Within DD-PBE0 on HSE06 geometries, the Pt-F pair (Pt_Si–F_i) in diamond cubic silicon (Fd-3m) (charge 0, spin 1/2, about Cs symmetry, nucleus: Si with 4 Si at 2.35 to 2.37 Å, 3.81 Å from the atom with the most spin, mean of 2 alike) (remark: sensitive to the k-mesh) is found to have a site spin magnetisation (Voronoi-cell integration) of 0.041 electrons.
Within HSE06, the vacancy-F pair (V_Si–F_i) in 4H-silicon carbide (4H polytype, charge -1, spin 1, on the hexagonal site of Si, about Cs symmetry, nucleus: Si with 4 C at 1.81 to 1.91 Å, 1.81 Å from the atom with the most spin, mean of 2 alike) is found to have a site spin magnetisation (Voronoi-cell integration) of 0.004 electrons, a s contribution to the site's PAW-sphere spin magnetisation of -0.003 electrons, a site-projected net spin of p character (PAW sphere) of -0.006 electrons and a d-orbital spin population in the atom's PAW sphere of 0.007 electrons.
Fe on Si's site in α-quartz SiO2 (P3221) (charge -2, spin 2, about C2 symmetry, nucleus: Si with 4 O at 1.56 to 1.65 Å, 3.11 Å from the atom with the most spin, mean of 2 alike) was studied in DD-PBE0 on HSE06 geometries, where its site spin magnetisation (Voronoi-cell integration) equals 0.006 electrons.
A Si-on-N antisite (SiN) in beta-silicon nitride (charge +2, spin 1/2, on the N site with 3 Si at a mean 1.73 Å, about C1 symmetry, nucleus: Si with 1 N at 1.88 Å and 3 Si at 2.21 to 2.33 Å, part of the defect and with the most spin) was studied in DD-PBE0 on HSE06 geometries, where its site spin magnetisation (Voronoi-cell integration) equals 0.331 electrons.
The F-H pair (F_O–H_i) in monoclinic hafnia (charge -1, spin 1/2, on the O site with 3 Hf at a mean 2.08 Å, about C1 symmetry, nucleus: Hf with 7 O at 2.05 to 2.26 Å, 3.41 Å from the atom with the most spin) was studied in DD-PBE0 on HSE06 geometries (remark: this charge is never the stable one), where its site spin magnetisation (Voronoi-cell integration) equals 0.015 electrons.